Calculated properties

ordered NiGe$_{0.25}$Si$_{0.75}$ in R3, rhombohedral, (10-10) in-plane biaxial strain of +3%, no out-of-plane cell relaxation
functional: PBE
D(E) averaged from about 0.2 eV below to about 0.2 eV above E$_F$: 0.405 states/eV per atom
E$_{strain}$: 21.68 meV/atom
mean in-plane stress (negative in compression): 8.850 GPa

Cr$_2$TiS$_4$ (chromium titanium sulfide) in C2/m, monoclinic, uniaxial strain ∥ [001]: +2%, transverse dimensions constant
functional: PBEsol
D(E) averaged from about 0.2 eV below to about 0.2 eV above E$_F$: 0.512 states/eV per atom
spin polarization P close to the Fermi level: 29.90 %
largest single-site spin moment (m$_{max}$): 2.473 μ_B
E$_{strain}$: 2.833 meV/atom
axial stress under uniaxial loading (tensile positive): 2.781 GPa

TaVCSi in R3m, rhombohedral
functional: PBE
D(E) averaged from about 0.2 eV below to about 0.2 eV above E$_F$: 0.902 states/eV per atom
mean Fermi speed: 3.473 10⁵ m/s

Cu$_2$Te (copper telluride) in Fm-3m, cubic, external pressure of 6 GPa
functional: revTPSS
remark: doubtful
D(E) averaged from about 0.2 eV below to about 0.2 eV above E$_F$: 0.029 states/eV per atom

Eu$_2$OSe in R-3m, rhombohedral
functional: PBE
remark: doubtful
D(E) averaged from about 0.2 eV below to about 0.2 eV above E$_F$: 0.615 states/eV per atom
spin polarization P close to the Fermi level: 87.53 %

Mn-Pt-Co-Pd compound MnPtCoPd in P4mm, tetragonal
functional: vdW-DF-C09
remark: not the ground state
D(E) averaged from about 0.2 eV below to about 0.2 eV above E$_F$: 0.928 states/eV per atom
mean Fermi speed: 3.019 10⁵ m/s
spin polarization P close to the Fermi level: -59.53 %
largest single-site spin moment (m$_{max}$): 3.749 μ_B

Sr-Ag-Al compound Sr$_5$Ag$_4$Al in P4/mmm, tetragonal
functional: r2SCAN
D(E) averaged from about 0.2 eV below to about 0.2 eV above E$_F$: 0.765 states/eV per atom

AuCuSn8 in C222
functional: PBE+D3(BJ)
remark: doubtful
D(E) averaged from about 0.2 eV below to about 0.2 eV above E$_F$: 0.455 states/eV per atom